With HSE06, we obtain for FeVO4 (space group I41md) a mean AM spin splitting at the HSE06 level of 0.120 eV.

With a test of r²SCAN+U's magnetic order (no splitting calculated), we obtain for Cu$_2$ThO$_4$ (space group I4$_1$/a) (remark: not an altermagnet) a mean AM spin splitting at the HSE06 level of 0.000 eV.

Calculations on Yb2CuGe4O12 (space group P-1) with a test of r²SCAN+U's magnetic order (no splitting calculated) (remark: not an altermagnet) yield a mean AM spin splitting at the HSE06 level of 0.000 eV.

Calculations on BiRuO$_4$ (space group C2/c) with HSE06 yield a mean AM spin splitting at the HSE06 level of 0.145 eV.